Formula  Space group  Functional  Result
IrCuSn4  I41/amd  r²SCAN  nearest neighbours (Cu–Sn) 2.76 Å; nearest neighbours (Ir–Sn) 2.77 Å
LaAgSi  P63/mmc, No. 194  HSE06  calculated band gap 0.00 eV
C4H2N5NaO  P21/c, No. 14  r2SCAN+rVV10  shear modulus 7.2 GPa; Young's modulus 19.3 GPa; Poisson ratio 0.34; density 1.53 g/cm³; hydrostatic bulk modulus 17.8 GPa; universal anisotropy index 3.8
CsTlHgTe2  P2/c, No. 13  r2SCAN+rVV10  mean Bader charge (Cs) 0.78 e; mean Bader charge (Tl) 0.34 e; mean Bader charge (Hg) 0.09 e; mean Bader charge (Te) -0.61 e
Na2CoSi4O10  P-1, No. 2  r2SCAN+U shifted to the HSE06 gap  refractive index at 589 nm (at 34° from b) 1.58; refractive index at 589 nm (at 12° from a) 1.58; refractive index at 589 nm (at 24° from c) 1.59
LaPtSiN  P4/nmm  r²SCAN  field gradient Vzz (La) -11.1 ×10²¹ V/m²; field gradient's asymmetry (La) 0.00; quadrupole coupling size (La) 55.3 MHz; highest NQR line (La) 11.9 MHz; field gradient Vzz (Si) -2.78 ×10²¹ V/m²; field gradient's asymmetry (Si) 0.00
HoNi4B  P6/mmm  r²SCAN  mean Bader basin volume (Ho) 14.6 Å³; mean Bader basin volume (Ni) 12.4 Å³; mean Bader basin volume (B) 7.6 Å³
Li2Sc2PdPtAl2  P-4m2, No. 115  r²SCAN  width of hyperbolic range 0.00 eV; mean interband ε2 from 800 to 2500 nm 4.9